La3Li3Bi3Sb in Cc by MACE-MPA-0 (machine-learned potential) → volume 27 Å³ per atom
ZrIr2Zn in Fm-3m by PBEsol → volume 15 Å³ per atom